First-principles data

Compound	Space group	System	Functional	Calculated smallest direct gap [eV]	experimental value
BaCaHf2O6	P4/mmm	-	HSE06@PBE	5.759	-
ordered KSnAs0.5Sb0.5	P3m1	-1% uniaxial strain along [1-100]	PBE	0.359	-
tetragonal rutile SnO2	-	-3% uniaxial strain along [001], other dimensions held	PBE0@PBE	3.880	unstrained SnO2 (P42/mnm): band gap 3.5 eV (approximate)
O4 Si1 Ti1	P2	-	r2SCAN	4.082	-